{"compound": "W substituting for Ga together with added F near the amorphous SiO2/amorphous InGaZnO4 interface (structural model 2)", "system": "2.5 Å from interface 1 on the amorphous InGaZnO4 side", "method": "r²SCAN", "remark": "one site in one model; one charge is only metastable; the glass itself may hold the carrier; includes a wider rearrangement of the stack; the same calculation in HSE06 missed its lab check", "transition level above valence band of amorphous InGaZnO4 (+2/+1) [eV]": 1.85}